First-principles data

- HfTiRuRh (No. 216): DFT (r2SCAN) incompressibility 205 GPa